Simulation summary

monoclinic ZrO2, Cu dopant on a Zr site (Cu_Zr), charge +1, spin 1, about C1 symmetry, nucleus: Zr with 7 O at 2.04 to 2.36 Å, 2.36 Å from the atom with the most spin by r2SCAN on HSE06 geometries (remark: not checked against measurements; a lower, rearranged state exists) → quadrupole coupling eQVzz/h of ⁹¹Zr -33.7 MHz